First-principles data

compound; symmetry; theory; result
BiU2O2; I4/mmm; r2SCAN meta-GGA; energy of formation -2.43 eV/atom
Hf₂CrFeGe₂; P2₁/m; r2SCAN meta-GGA; "density 10.42 g/cm³; cohesive energy 5.30 eV/atom; states at Fermi level 0.44 per eV per atom"